Computed values

trigonal Mg3Cd3Se2Te4 (space group P3m1), biaxially strained by -0.5% in the (0001) plane by DFT (PBEsol) → average volume per atom 31.2 Å^3/atom
tetragonal Ag4Se3 (space group I4_1/amd) by r2SCAN+D3(BJ) → DOS within ~0.4 eV of EF 0.350 states/eV per atom
trigonal TiPtSSe3 (space group P3m1) by r2SCAN+rVV10 (remark: without LO-TO splitting) → ω_max(Γ) 328 cm-1
orthorhombic SnSiGe2 (space group Fmm2), biaxially strained by +1.5% in the (010) plane by GFN1-xTB (tight binding) → average volume per atom 27.0 Å^3/atom
MgSnS2 (space group P63mc) by DFT (LDA) → formation energy -0.91 eV/atom
Ta3Nb2 (space group R-3m) by hybrid DFT (HSE06) → DOS within ~0.2 eV of EF 0.980 states/eV per atom
monoclinic Ga4AlBN2As4 (space group Cm) by WC → DOS within ~0.4 eV of EF 0.084 states/eV per atom
cubic Pb3As4 (space group P-43m) by PET-OMat-S (machine-learned potential) → Voigt–Reuss–Hill shear modulus 18.48 GPa, modulus of elasticity (Hill average) 44.11 GPa, C11 41.79 GPa, C12 15.12 GPa, C44 22.99 GPa, ν_VRH 0.194